compound; space group; case; method; remark; result
orthorhombic TiWO5; Amm2; -; PET-OMAD-S (machine-learned potential); without LO-TO splitting; highest optical phonon frequency at Γ 836 cm⁻¹
SbAlSe2Te; -; sheet; PBE; -; "average nearest-neighbour interatomic distance 2.684 Å; vertical distance between the top and bottom atoms 6.829 Å; cell parameter a 3.952 Å; unit-cell parameter b 7.016 Å; average distance from the Al site to its 3 nearest neighbors 2.534 Å"
AlGaB2N4; P-42m; -; LDA; without LO-TO splitting; highest optical phonon frequency at Γ 958 cm⁻¹
SiO2; C2; -1% uniaxial strain along [010]; PBEsol; doubtful; hole conductivity effective mass (directional harmonic mean) 4.615 m0